{"formula": "ZnPdHfSi2", "sg": "#119", "xc": "DFT-PBEsol", "elastic constant C33 [GPa]": 237.0, "elastic constant C44 [GPa]": 50.84, "direction-averaged Drude plasma frequency [eV]": 3.221, "Drude plasma frequency for light polarized in the basal plane [eV]": 3.393, "ħω_p,c [eV]": 2.845, "orientationally averaged ρλ figure of merit [10⁻¹⁶ Ω m²]": 24.57}
{"formula": "RuGe2", "sg": "#12", "case": "ε_[100] = +0.5%, uniaxial", "xc": "DFT-r2SCAN", "min. optical phonon freq. at Γ (imag. as negative) [cm⁻¹]": 123.1}